With HISS, we obtain for an amorphous Al2O3/bixbyite In2O3(001) heterostructure containing a near-interface C_O center with extra H (6.2 Å away from interface 1, within the bixbyite In2O3) (remark: one site in one model; includes a wider rearrangement of the stack; the same calculation in HSE06 missed its lab check) a position of the +3/-1 defect level above the bixbyite In2O3 valence band maximum of 3.08 eV.